DFT results

| Crystal | System | Functional | Remark | Result |
|---|---|---|---|---|
| GaN in the P63mc structure containing 6.1×10²⁰ arsenic impurities per cubic centimeter on 1.39% of the nitrogen lattice positions | neutral dopants in a periodic supercell, undoped r2SCAN lattice parameters, without SOC | TASK on r2SCAN geometries | not checked against measurements | band velocity relative to the undoped band's (corrected for the array's band folding, conduction band, at the level that one electron per dopant would reach) 1; spectral weight kept by the unfolded band (conduction band, at the level that one electron per dopant would reach) 97 %; share of the band on As (conduction band, at the level that one electron per dopant would reach) 0.4 %; share of the band on the replaced atom before doping (conduction band, at the level that one electron per dopant would reach) 0.9 % |
| InGaZnO4 (R3m) with Lu on 11.1% of the Zn sites (1.4×10²¹ cm⁻³) | crystal with Ga and Zn in separate layers, periodic array of neutral dopants, at the undoped r2SCAN lattice, no spin-orbit coupling | LAK on r2SCAN geometries | not checked against measurements | band velocity relative to the undoped band's (corrected for the array's band folding, at the Fermi surface) 1; spectral weight kept by the unfolded band (at the Fermi surface) 99 %; share of the band on Lu (at the Fermi surface) 1.1 %; share of the band on the replaced atom before doping (at the Fermi surface) 0.9 % |